crystal; symmetry; system; theory; result
MnFeCr10N12; P4mm; -; DFT (r2SCAN); formation energy from the elements -0.7 eV atom⁻¹
tetragonal Be9 C3 N2; I-4m2, #119; neutral point defect V_N, nitrogen-rich environment; DFT (r2SCAN); formation enthalpy 5.1 eV
orthorhombic Cd3 Sn1(110); Pmmn, #59; -; DFT (r2SCAN); γ_surf 0.3 J m⁻²
monoclinic K3 Na1 O8 Ru2; C2/c, #15; -; DFT (r2SCAN); "G-modulus 17 GPa; elastic modulus (E) 44 GPa"
tetragonal La5 Pd3; I4/mcm, #140; -; DFT (r2SCAN); computed Eg 0.0 eV
CuAlS2; P-4m2; (001) surface; r²SCAN+rVV10; ionization potential (IP) 4.9 eV
cubic As1 Ir1 Sr1; P213, #198; -; hybrid DFT (HSE06); computed Eg 0.0 eV
cubic Be2 Ni1 Pt1(111); Fm-3m, #225; spin-restricted; DFT (r2SCAN); E_vac − EF 4.8 eV